Calculated properties

## YbBi2O4I (P4/mmm)
DFT (PBEsol) results
ΔE(f → empty bands) in the Hubbard-I limit: 7.6 eV

## U2W3Si4 (P2_1/c)
DFT (PBEsol) results
ΔE(f → empty bands) in the Hubbard-I limit: 2.9 eV

## Sm2Bi (P-62m)
DFT (PBEsol) results
ΔE(f → empty bands) in the Hubbard-I limit: 5.4 eV

## Sm7Hg6Si2 (P2/m)
DFT (PBEsol) results
ΔE(f → empty bands) in the Hubbard-I limit: 5.4 eV

## SmHg2Ga2 (I4/mmm)
DFT (PBEsol) results
ΔE(f → empty bands) in the Hubbard-I limit: 6.2 eV

## Eu2HfO4Cl2 (I4/mmm)
DFT (PBEsol) results
ΔE(f → empty bands) in the Hubbard-I limit: 8.3 eV

## YbFe4Al8 (I4/mmm)
DFT (PBEsol) results
ΔE(f → empty bands) in the Hubbard-I limit: 5.5 eV

## CeB6 (cerium hexaboride) (Pm-3m)
DFT (PBEsol) results
ΔE(f → empty bands) in the Hubbard-I limit: 3.1 eV